Computed values

* SiH₃ on Si-terminated tetragonal WSi₂(112) with 14.5 preadsorbed Si atoms/nm², A = 1.24 nm²: rev-vdW-DF2 (remark: the surface itself rearranges; the search may have missed a lower arrangement of the layer) d_min(Si_ads-Si_surf) 2.35 Å, longest Si-H bond length in the adsorbate 1.50 Å